DFT results

Calculations on antisite Bi on the W sublattice in Aurivillius-phase Bi2W2O9 [No. 60] (in the growth that favours it most) with r2SCAN with HSE06 band edges yield a formation energy (charge +2, Fermi level at VBM) of 3.17 eV, a formation energy (charge 0, Fermi level at VBM) of 4.21 eV and a formation energy (charge -1, Fermi level at VBM) of 4.91 eV.
With r2SCAN with HSE06 band edges, we obtain for Mg on Y's site in Sr2YSbO6 [P21/c] (in the growth that favours it most) a formation energy (charge +2, Fermi level at VBM) of -0.46 eV.
With r2SCAN with HSE06 band edges, we obtain for a C-for-N substitution in La3ONS2 [No. 12] (in the growth that favours it most) a formation energy (charge +2, Fermi level at VBM) of 0.28 eV.
Calculations on V on Ti's site in TiGe2O6 [C2/c] (in the growth that favours it most) with r2SCAN with HSE06 band edges (remark: further charges may be stable) yield a formation energy (charge 0, Fermi level at VBM) of 0.57 eV.
With r2SCAN with HSE06 band edges, we obtain for a C-for-N substitution in gamma-tantalum oxynitride (site 4i at 0.26 0 0.15, in the growth that favours it most) (remark: further charges may be stable) a formation energy (charge +2, Fermi level at VBM) of 0.15 eV.
Calculations on interstitial Ag in tetragonal zirconium dioxide (in the growth that favours it most) with r2SCAN with HSE06 band edges yield a formation energy (charge +3, Fermi level at VBM) of -1.11 eV and a formation energy (charge +2, Fermi level at VBM) of 0.43 eV.
Calculations on a Co-for-Al substitution in kyanite-type Al2GeO5 (site 2i at 0.04 0.32 0.3, in the growth that favours it most) with r2SCAN with HSE06 band edges yield a formation energy (charge +2, Fermi level at VBM) of -0.75 eV, a formation energy (charge +1, Fermi level at VBM) of -1.30 eV and a formation energy (charge 0, Fermi level at VBM) of 0.19 eV.
With r2SCAN with HSE06 band edges, we obtain for a La-for-Ba substitution in witherite (barium carbonate) (in the growth that favours it most) (remark: further charges may be stable) a formation energy (charge +1, Fermi level at VBM) of -2.93 eV.